DFT results

r2SCAN+rVV10 predicts that the reaction Ru(PhEt)(Et-chd) → Ru(PhEt)* + Et-chd (with further changes of bonds; Ru(PhEt)(Et-chd) = (1-ethyl-1,4-cyclohexadiene)(ethylbenzene)ruthenium) on amorphous SiO2 surface with an OH density of 4.1 nm⁻² (A = 1.45 nm² per cell) (remark: not checked against measurements; one patch of a glass that a learned potential made; other bonds change too; the slab has a lower form) has a reaction energy (from the separated reactants to the separated products) of 0.79 eV.
scalar-relativistic r2SCAN predicts that an isolated pair of neutral Cl and Lu atoms (lowest electronic state found, the interaction energy over the bare nuclei's repulsion) (remark: not checked against measurements) has a screening function (0.3 Å apart) of 0.122, a screening function (0.35 Å apart) of 0.0951, a screening function (0.4 Å apart) of 0.0752, a screening function (0.45 Å apart) of 0.0598, a screening function (0.5 Å apart) of 0.0475 and a screening function (0.6 Å apart) of 0.0309.
HSE06 gives a Cr_Ga center in Al7GaN8 (space group Cm) (ordered alloy) (remark: less sure for a partly filled d or f shell; the host's gap may be too narrow; this method missed its lab check) a transition level above valence band (+1/0) of 2.45 eV, a transition level below conduction band (+1/0) of 2.78 eV, a transition level above valence band (0/-1) of 3.53 eV and a transition level below conduction band (0/-1) of 1.70 eV.
ωB97M-V//ωB97X-D3(BJ) gives gaseous SnH2I⁻ (anion of: dihydridoiodotin) a ground-state spin multiplicity of 1.
HSE06 gives GaN (wurtzite), Er content 41.7% of cation sites (σ = 0, single SQS configuration, Ga28Er20N48) (remark: not checked against measurements) a static permittivity perpendicular to c (at fixed strain) of 11.03 and a static permittivity along c (at fixed strain) of 13.69.
LDA gives two-layer SnSe2 with antiparallel alignment and atomic planes ordered AbC AcB from bottom to top (vertical pressure P_z = 8 GPa, site labels in bottom-up order, uppercase anions) (remark: not checked against measurements) a calculated band gap of 0.28 eV.
HSE06 on r2SCAN geometries gives an O atom (neighbours Ga at 1.82 Å (which has 3 O), Zn at 1.95 Å (5 O), Zn at 1.96 Å (4 O); 3.78 Å from the defect) at interstitial H (charge 0; as a hydroxyl; nearest metals Ga at 2.4 Å, Zn at 2.5 Å, Ga at 2.6 Å, Zn at 2.7 Å and Zn at 2.8 Å) in non-crystalline Ga-Zn oxide of metal composition Ga:Zn = 1:2 (remark: a learned potential made the glass; this form is never the stable one in HSE06) a net s spin on the atom (in its PAW sphere) of 0.009 electrons and a net p spin on the atom (in its PAW sphere) of 0.068 electrons.
r2SCAN predicts that a substitutional fluorine impurity (F_O) in an amorphous oxide of In and Zn in the atomic ratio 1:1 (charge -1, as a fluoride ion, with two electrons trapped near it, with F bonded to Zn at 2.15 Å, In at 2.16 Å, In at 2.26 Å) (remark: a learned potential made the glass; in a larger cell the conduction band may take its electrons) has a highest harmonic wavenumber of the defect's atoms, with the host held of 393 cm-1 and a Bader charge of that F of -0.82 e.
transition-state theory on optB88-vdW//r2SCAN+rVV10 gives tetrakis(dimethylamido)hafnium adsorbed on amorphous Si2N2O with 1.7 NH2, 3.4 OH and 3.4 NH per nm² (1.18 nm² cell) (remark: not checked against measurements; crowded by its periodic images; one patch of a glass that a learned potential made; the adsorbed molecule has a nearly broken bond; the slab has a lower form) a Arrhenius activation energy of molecular desorption (250 °C) of 1.31 eV, a log10 of the rate constant of molecular desorption in s⁻¹ (150 °C) of 8.8 and a log10 of the rate constant of molecular desorption in s⁻¹ (250 °C) of 11.8.
ωB97M-V/SMD//B3LYP-D4 predicts that the first transition state in the aqueous cleavage of the Ge-F bond of Ge(OH)3-F by OH⁻ (3 further explicit waters, etchant at 1 mol/L, associative path; at this point: Ge-O forms and 2 H transfers) has a Ge-F Wiberg bond order (bond to the leaving group) of 0.58, an intrinsic atomic orbital charge on the central Ge of 1.79 e, an intrinsic atomic orbital charge on the leaving F of -0.60 e and a Ge-O Wiberg bond order (forming bond) of 0.09.
r2SCAN predicts that polar Pca2₁ orthorhombic Hf0.5Zr0.5O2 ((001) film, -1% biaxial strain, one Hf16Zr16O64 SQS, lowest-barrier unconstrained switching path found, 32 f.u.) (remark: not checked against measurements) has a switching barrier of 33.3 meV per formula unit.
HISS predicts that O interstitial in 1:4:1 (In:Ga:Zn) amorphous In-Ga-Zn oxide (at a site where it rests at charge 0 as a peroxide ion, with O bonded to Ga at 1.89 Å, In at 2.11 Å, and O bonded to Ga at 1.94 Å, Zn at 2.10 Å) (remark: a learned potential made the glass; not checked against measurements, and a related check on crystals missed; a single hole may be bound too weakly; one site in one model) has a transition level below conduction band (0/-1) of 1.55 eV, a transition level below conduction band (-1/-2) of 1.88 eV, a transition level above valence band (0/-1) of 2.39 eV and a transition level above valence band (-1/-2) of 2.06 eV.